First-principles data

1. CaGa2 in P63/mmc, (11-20) surface, 9.0 Å film: PBE work function 3.77 eV
2. W₂MoSi₆, film, in (100) orientation,, about 12 Å thick ({112} on the underlying tetragonal axes), with Ge for the outermost Si: PBEsol mean distance to the closest neighbouring atom 2.514 angstrom, thickness d from the bottommost to the topmost atom 11.56 angstrom, nearest-neighbour separation between a substitutional atom and the host film 2.433 angstrom
3. ScGeBiTe₄ in R3m, #160: r²SCAN+rVV10 (remark: doubtful) effective mass of electrons 0.34 m_0
4. WSSe in R3m, #160: PET-OMat-S+D3(BJ) (machine-learned potential) V/N 18.7 Å³/atom
5. aluminium antimonide (AlSb), (110) slab, 15.2 Å film: PBEsol IP 4.85 eV [lab value: ionisation energy = 5.15 eV (single crystal, (110) face, photoelectric threshold)]
6. Sc2InGa2N5 in Imm2: PBEsol (remark: doubtful) reciprocal of the direction-averaged inverse hole effective mass 0.515 m_0
7. In₃GaAs₂Sb₂ in P3m1, #156: PET-MAD-S 1.6 (machine-learned potential) elastic stiffness coefficient c44 20.90 GPa, highest Gamma-point phonon wavenumber of the calculated cell 242.2 cm⁻¹
8. In₅GaAs₂N₄ in Cm, #8: MACE-MPA-0 (machine-learned potential) bulk modulus 91 GPa
9. HfTiSSe₃ in P3m1, #156, Cl atom occupying a Se lattice site (site 3 of 3), 1 in 12: PBE+D3(BJ) substitutional energy -0.80 eV
10. KNaI2 in R-3m: HSE06 theoretical minimum vertical band gap 4.865 eV
11. PdAg3 in P-6m2: MACE-MPA-0 (machine-learned potential) formation energy per atom -0.03 eV per atom
12. La2Ni2I in P-6m2, (11-20) surface, 4.1 Å film: r2SCAN (remark: doubtful: it includes the strain energy of another functional's geometry) specific surface energy 0.92 J/m^2
13. ordered InP₀.₅Sb₀.₅ in P3m1, #156, Te atom occupying a Sb lattice site, under +0.5% of biaxial strain in the (0001) plane, 1 in 9: LDA substitutional energy -0.13 eV
14. MgCdTe2 in R3m, In substituting for Mg, under -2% of biaxial strain in the (0001) plane ({111} on the underlying cubic axes), 1 in 7: PBE (remark: doubtful: it includes the strain energy of another functional's geometry) substitutional energy 1.51 eV
15. bismuth(III) telluride (Bi₂Te₃) in R3̄m, #166, two-dimensional crystal, 1 layer: PBE+D3 IP 5.45 eV [lab value: Bi2Te3 (R-3m): ionisation energy = 5.3 eV (photoemission threshold)]
16. alpha-trisilicon tetranitride, neutral vacant N site (site 3 of 4), 28-atom cell: LDA average nearest-neighbor outward relaxation at the defect site -0.081 angstrom, maximum atomic displacement in the host lattice 0.229 angstrom
17. MnP-type nickel monogermanide(001) surface, 11.5 Å film: PBEsol work function 4.45 eV
18. cadmium(II) sulfide (CdS) in P6₃/mmc, #194, (112̄0) slab, 7.6 Å film: PET-OMAD-S (machine-learned potential) specific surface energy 0.31 J/m^2
19. Hg₂AsI(112̄0) surface in R3m, #160, 9.0 Å film: LDA IP 5.41 eV
20. ordered Na₀.₅Li₂.₅P(112̄0) surface in P3m1, #156, 8.6 Å film: HSE06 theoretical minimum vertical band gap 1.672 eV
21. WMoSi4 in I41/amd, (001) surface, 7.8 Å film: PBEsol mean distance to the closest neighbouring atom 2.527 angstrom, film thickness measured between the outermost atomic centers 6.314 angstrom, minimum atomic pair distance r_min 2.511 angstrom
22. γ-CuBr in F-43m, S substituting for Br, 1 in 16: PBEsol theoretical widest gap in the density of states around E_F 0.461 eV, theoretical HOMO-LUMO gap 0.000 eV [lab value: undoped CuBr (zincblende, F-43m): band gap = 3.07 eV (4 K, two-photon absorption)]
23. NiMoP2 in P63/mmc, neutral Mo-on-P antisite, 32-atom cell: PBE density of states N(E) averaged over approximately E_F ± 0.4 eV 0.391 states/eV per atom
24. BAlSb₂(112̄0) surface in R3m, #160, 8.1 Å film: PBE+D4 electron affinity χ 4.34 eV